[Ge(C$_{3}$H$_{2}$O$_{4}$)(H$_{2}$O)] dissolved in water, trigonal pyramidal, singlet, ligand bound by 2 carboxyl O; ligand, in any protonation state: malonate | B3LYP-D4/C-PCM with no outer waters | Ge–O(carboxyl) bond length 1.924 angstrom | Ge–O(H2O) bond length 2.135 angstrom